## NbVO5 (No. 129)
SevenNet-l3i5+D3(BJ) (machine-learned potential) results
c44: 33.70 GPa
νH: 0.303
longitudinal sound speed in the polycrystalline material: 6.097 km s⁻¹
transverse elastic wave velocity in the polycrystal: 3.242 km s⁻¹
Debye temperature ΘD from the average sound velocity: 449.6 K

## AgMnSe2 (No. 160)
PET-OMat-S (machine-learned potential) results
remark: not the ground state
c44: 12.27 GPa
νH: 0.401
longitudinal sound speed in the polycrystalline material: 3.496 km s⁻¹
transverse elastic wave velocity in the polycrystal: 1.420 km s⁻¹
Debye temperature ΘD from the average sound velocity: 170.6 K

## Ta2CoAl3 (No. 194)
EAM (force field) results
remark: doubtful: it relaxed to a cell whose proportions differ from the given one's by over 8%
c44: 29.17 GPa
νH: 0.377
longitudinal sound speed in the polycrystalline material: 4.444 km s⁻¹
transverse elastic wave velocity in the polycrystal: 1.975 km s⁻¹
Debye temperature ΘD from the average sound velocity: 263.4 K

## Pt3Ni4 (No. 160)
PET-OMat-S (machine-learned potential) results
c44: 66.49 GPa
νH: 0.328
longitudinal sound speed in the polycrystalline material: 4.705 km s⁻¹
transverse elastic wave velocity in the polycrystal: 2.382 km s⁻¹
Debye temperature ΘD from the average sound velocity: 336.6 K

## Al6P5Sb (No. 156)
PET-MAD-S 1.6 (machine-learned potential) results
c44: 37.86 GPa
νH: 0.264
hardness (Vickers, empirical estimate): 6.231 GPa

## BaCuTeO6 (No. 149)
SevenNet-0 (machine-learned potential) results
c44: 29.21 GPa
νH: 0.332
longitudinal sound speed in the polycrystalline material: 4.758 km s⁻¹
transverse elastic wave velocity in the polycrystal: 2.388 km s⁻¹
Debye temperature ΘD from the average sound velocity: 321.5 K

## Zr2TaSi2 (P4/mbm)
PBEsol results
c44: 134.8 GPa
νH: 0.222

## Cr4SnS8 (No. 216)
PBEsol results
c44: 30.22 GPa
maximum site-projected spin moment: 2.657 μ_B
νH: 0.329
longitudinal sound speed in the polycrystalline material: 4.897 km s⁻¹
transverse elastic wave velocity in the polycrystal: 2.470 km s⁻¹
Debye temperature ΘD from the average sound velocity: 308.0 K

## MgHf4InN2 (P-6m2)
PET-OMat-S (machine-learned potential) results
c44: 56.25 GPa
νH: 0.260
longitudinal sound speed in the polycrystalline material: 4.428 km s⁻¹
transverse elastic wave velocity in the polycrystal: 2.523 km s⁻¹
Debye temperature ΘD from the average sound velocity: 323.7 K

## Co12CuPd3 (P-6m2)
EAM (force field) results
c44: 50.88 GPa
highest Γ-point phonon frequency of the simulation cell: 302.7 cm^-1
alloy formation enthalpy from the P-6m2 parent compounds Co3Cu and Co3Pd: -2.856 meV/atom
νH: 0.353
longitudinal sound speed in the polycrystalline material: 5.085 km s⁻¹
transverse elastic wave velocity in the polycrystal: 2.423 km s⁻¹

## Zr2Zn3 (P4/mbm)
MACE-MPA-0 (machine-learned potential) results
remark: doubtful: the cell is unstable against strain in DFT
c44: 71.51 GPa
νH: 0.301
longitudinal sound speed in the polycrystalline material: 4.667 km s⁻¹
transverse elastic wave velocity in the polycrystal: 2.488 km s⁻¹
Debye temperature ΘD from the average sound velocity: 314.9 K

## Pt2Ni3Cu5 (No. 187)
EAM (force field) results
c44: 34.36 GPa
νH: 0.357

## BaIr2Sn2 (I4/mmm)
PET-MAD-S 1.6 (machine-learned potential) results
c44: 43.99 GPa
νH: 0.270
longitudinal sound speed in the polycrystalline material: 3.492 km s⁻¹
transverse elastic wave velocity in the polycrystal: 1.959 km s⁻¹
Debye temperature ΘD from the average sound velocity: 225.0 K

## Hf2CuGa2 (No. 127)
PBEsol results
c44: 115.3 GPa
νH: 0.275
longitudinal sound speed in the polycrystalline material: 4.588 km s⁻¹
transverse elastic wave velocity in the polycrystal: 2.558 km s⁻¹
Debye temperature ΘD from the average sound velocity: 331.6 K

## KSrBi (No. 129)
r2SCAN results
c44: 3.52 GPa
νH: 0.315
longitudinal sound speed in the polycrystalline material: 2.420 km s⁻¹
transverse elastic wave velocity in the polycrystal: 1.257 km s⁻¹
Debye temperature ΘD from the average sound velocity: 116.8 K

## MgCd4O5 (No. 82)
SevenNet-l3i5 (machine-learned potential) results
c44: 38.67 GPa
νH: 0.391
longitudinal sound speed in the polycrystalline material: 4.795 km s⁻¹
transverse elastic wave velocity in the polycrystal: 2.028 km s⁻¹
Debye temperature ΘD from the average sound velocity: 270.7 K

## Sc4Rh3Cu (No. 123)
SevenNet-l3i5 (machine-learned potential) results
c44: 35.39 GPa
νH: 0.382
longitudinal sound speed in the polycrystalline material: 4.905 km s⁻¹
transverse elastic wave velocity in the polycrystal: 2.142 km s⁻¹
Debye temperature ΘD from the average sound velocity: 280.0 K

## Mn2AuN (No. 166)
PET-OMat-S (machine-learned potential) results
c44: 66.69 GPa
νH: 0.315
longitudinal sound speed in the polycrystalline material: 4.478 km s⁻¹
transverse elastic wave velocity in the polycrystal: 2.325 km s⁻¹
Debye temperature ΘD from the average sound velocity: 339.2 K

## CrPO5 (No. 85)
rVV10 results
c44: 33.48 GPa
maximum site-projected spin moment: 0.791 μ_B
νH: 0.181

## AgHg2AlTe4 (No. 121)
PET-MAD-S 1.6+D3(BJ) (machine-learned potential) results
c44: 18.75 GPa
νH: 0.370
longitudinal sound speed in the polycrystalline material: 3.047 km s⁻¹
transverse elastic wave velocity in the polycrystal: 1.384 km s⁻¹
Debye temperature ΘD from the average sound velocity: 145.6 K

## RuPt2Ni2Al5 (No. 99)
PET-OMat-S (machine-learned potential) results
c44: 94.62 GPa
νH: 0.337
longitudinal sound speed in the polycrystalline material: 5.304 km s⁻¹
transverse elastic wave velocity in the polycrystal: 2.630 km s⁻¹
Debye temperature ΘD from the average sound velocity: 369.8 K

## FeCo4 (No. 187)
SevenNet-0 (machine-learned potential) results
c44: 40.72 GPa
νH: 0.341

## AuInTe2 (No. 121)
MACE-MPA-0+D3(BJ) (machine-learned potential) results
c44: 7.70 GPa
νH: 0.333

## Hf3Se (I-4)
MACE-MPA-0 (machine-learned potential) results
c44: 50.20 GPa
νH: 0.335
longitudinal sound speed in the polycrystalline material: 4.128 km s⁻¹
transverse elastic wave velocity in the polycrystal: 2.058 km s⁻¹
Debye temperature ΘD from the average sound velocity: 252.4 K